With rev-vdW-DF2, we obtain for the band of the symmetric Si-O stretch of O bonded to two Si (mixed with the skeletal bend at Si bonded to C, Cl and two O; the higher in wavenumber of 2 such; 3 modes per cell) at the reacting site after the step O-H* + O-Si(nPr)Cl2* → (O)2Si(nPr)Cl* + HCl (earlier: Si(nPr)Cl3 binds at O-H and loses Cl as HCl) on SiO<sub>2</sub> (amorphous, surface OH: 4.1 nm⁻²) (cell area 1.5 nm²) (remark: one small patch, and a learned potential made the glass; the product may have lower forms) an average length of the stretching bonds of 1.654 Å.